Calculated properties

According to r2SCAN ΔSCF, an In atom (neighbours O at 2.12, 2.15, 2.30, 2.33, 2.39 and 2.54 Å; H at 1.84 Å; nearest metal In at 3.14 Å; 1.84 Å from the defect) at an O vacancy holding two H (charge 0; as two H on metals; the missing O was bonded to 4 In; nearest metals In at 2.0 Å, In at 2.2 Å, In at 2.3 Å, In at 2.6 Å and In at 3.7 Å) in amorphous In2O3 (remark: not checked against measurements; a learned potential made the glass) has an In 3d core-level binding energy shift relative to the In average in the defect-free film of 0.26 eV.
According to LAK ΔSCF on r2SCAN geometries, an In atom (with a share of the trapped electrons; neighbours O at 2.10, 2.11, 2.23 and 2.25 Å; nearest metal In at 2.88 Å; 2.35 Å from the defect) at an O vacancy holding one H (charge -1; as H on metal; the missing O was bonded to 3 In; nearest metals In at 1.9 Å, In at 2.2 Å, In at 2.4 Å, In at 2.5 Å and Ga at 3.6 Å) in amorphous indium gallium zinc oxide with an atomic ratio of In:Ga:Zn = 5:1:6 (remark: not checked against measurements; a learned potential made the glass; it may ionize in a larger cell; metals trap two of the electrons, and in HSE06 such forms are almost never as stable as charge +1; includes a lasting rearrangement of the glass; without the cell's charged background, about 0.2 eV higher per unit of positive charge) has an In 3d core-level binding energy shift relative to the In average in the defect-free film of -0.17 eV.